Computed values

r²SCAN run on Ge8Si5C3 [Cm] finished: N(E) within ~0.4 eV of EF = 0.096 states/eV per atom